Simulation summary

## GaCl2(H2O)-AsH2 GaAs cluster at the second transition state of aqueous Br2 oxidation of its Ga-As bond, 3 further explicit waters, etchant at 1 mol/L, multistep oxidation; at this point: Ga-As breaks
B3LYP-D4/C-PCM results
interatomic distance r(Ga-As) for the bond to the departing group: 3.508 Å
modulus of the imaginary frequency ωi: 81 cm⁻¹

## first transition state in the aqueous oxidation of the Ga-As bond of Ga(OH)2(H2O)-AsH2 (a cluster model of GaAs) by H2O2, 3 further explicit waters, etchant at 1 mol/L, multistep oxidation; at this point: Ga-O forms, Ga-O breaks and 3 H transfers
B3LYP-D4/C-PCM results
interatomic distance r(Ga-As) for the bond to the departing group: 2.428 Å
modulus of the imaginary frequency ωi: 509 cm⁻¹
d(Ga–O) of the forming bond: 2.004 Å
angle between the forming bond and the leaving-group bond: 103 °